DFT results

We ran r2SCAN+rVV10 on the reaction SiH4(g) → SiH3* + H* (dissociative adsorption; SiH3 goes to the Sb atom and H to the In atom) at two bonded surface atoms (bare In and bare Sb) on unpassivated clean InSb(110) surface (lateral cell area of 1.80 nm²) and found that its R(Si-Sb) in the transition-state geometry, new bond is 2.98 Å, its R(H-In) in the transition-state geometry, new bond is 2.08 Å, its d(Si–H) at the TS (bond cleaved) is 1.59 Å and its lower bound on the imaginary mode frequency at the first-order saddle point is 223 cm-1.